When Hf₄CN₂ [P1̄, no. 2] is calculated with HSE06, the near-Fermi-level density of states (DOS, window half-width ≈ 0.4 eV) is 0.229 states/eV per atom.
We ran PBEsol on TiMnIrRu [P4₂/mmc, no. 131] and found that its near-Fermi-level density of states (DOS, window half-width ≈ 0.4 eV) is 0.621 states/eV per atom, its spin polarisation in the vicinity of the Fermi level is 34.67 %, its largest single-site spin moment (m_max) is 3.268 μ_B and its configurational energy (F4̄3m ordering taken as zero) is -32.48 meV atom⁻¹.
We ran PBEsol on Mn₄Co₈SnPb₃ [Pm3̄m, no. 221] (-0.8% uniaxial strain along [001]) and found that its near-Fermi-level density of states (DOS, window half-width ≈ 0.4 eV) is 0.508 states/eV per atom, its spin polarisation in the vicinity of the Fermi level is 33.03 %, its largest single-site spin moment (m_max) is 3.303 μ_B, its strain energy E_s is 0.377 meV atom⁻¹ and its σ (uniaxial, tension positive) is -1.056 GPa.
We ran r2SCAN on Ca2PtRhSi2 [P21/m] (-0.75% biaxial strain in the (001) plane) and found that its near-Fermi-level density of states (DOS, window half-width ≈ 0.4 eV) is 0.512 states/eV per atom, its strain energy E_s is 0.985 meV atom⁻¹ and its average in-plane stress (tensile positive) is -0.969 GPa.
When V₁₅Fe [Cmmm, no. 65] is calculated with r2SCAN, the near-Fermi-level density of states (DOS, window half-width ≈ 0.4 eV) is 1.392 states/eV per atom.
We ran PBEsol on CrSnS2 [R-3m] (spins parallel) and found that its near-Fermi-level density of states (DOS, window half-width ≈ 0.4 eV) is 0.508 states/eV per atom, its spin polarisation in the vicinity of the Fermi level is 70.34 % and its largest single-site spin moment (m_max) is 2.492 μ_B.
We ran HSE12s on Ti₂V₆C₄AsP₃ [Cm, no. 8] and found that its near-Fermi-level density of states (DOS, window half-width ≈ 0.4 eV) is 0.291 states/eV per atom.
We ran AM05 on Ti₆C₅O [C2/m, no. 12] and found that its near-Fermi-level density of states (DOS, window half-width ≈ 0.4 eV) is 0.277 states/eV per atom.
We ran r2SCAN on CrWN2 [Cm] (-1.5% biaxial strain in the (001) plane) and found that its near-Fermi-level density of states (DOS, window half-width ≈ 0.4 eV) is 0.354 states/eV per atom and its largest single-site spin moment (m_max) is 2.831 μ_B.
We ran LDA on BaSr₃Au₄Pb₄ [C2/m, no. 12] and found that its near-Fermi-level density of states (DOS, window half-width ≈ 0.4 eV) is 0.554 states/eV per atom.
When Cu₆S₅Se [R3m, no. 160] is calculated with PBEsol, the near-Fermi-level density of states (DOS, window half-width ≈ 0.4 eV) is 0.752 states/eV per atom.
When HfMo3W2N6 [P3m1] (on the lattice of HfMo3Cr2N6) is calculated with optB88-vdW, the near-Fermi-level density of states (DOS, window half-width ≈ 0.4 eV) is 0.360 states/eV per atom.
When Hg₂SnSTeSe [Cmcm, no. 63] is calculated with PBEsol, the near-Fermi-level density of states (DOS, window half-width ≈ 0.4 eV) is 0.337 states/eV per atom.
When Y₇In₂Se₃ [C2/m, no. 12] (+3% biaxial strain in the (001) plane, other dimensions held) is calculated with LDA, the near-Fermi-level density of states (DOS, window half-width ≈ 0.4 eV) is 0.924 states/eV per atom.
When LuFeSi [Pnma, no. 62] (on the lattice of ScFeSi) is calculated with OFR2, the near-Fermi-level density of states (DOS, window half-width ≈ 0.4 eV) is 0.922 states/eV per atom.
When Mn₄Co₈ZnIn₃ [Pm3̄m, no. 221] (+0.5% biaxial strain in the (110) plane) is calculated with PBEsol, the near-Fermi-level density of states (DOS, window half-width ≈ 0.4 eV) is 1.028 states/eV per atom, the spin polarisation in the vicinity of the Fermi level is 23.09 %, the largest single-site spin moment (m_max) is 3.193 μ_B, the strain energy E_s is 0.701 meV atom⁻¹ and the average in-plane stress (tensile positive) is 1.723 GPa.